Calculated properties

r²SCAN run on Si in #227, interstitial B at the Frank partial of vacancy type, Burgers vector 1/3⟨111⟩, line along ⟨110⟩, fault plane (111), core structure: 5/7 ring, with every atom fourfold, one defect per 15.4 Å of line finished: shortest interatomic distance to B at the core in charge state -1 = 1.97 angstrom, Loewdin partial charge of the boron atom at the dislocation core, for overall defect charge -1 = -0.86 e, distance of the lowest-energy site from the dislocation core centre, charge state -1 = 0.9 angstrom, ΔV/V (Voronoi) of its most favorable site in the clean core (q = -1) = 0.8 %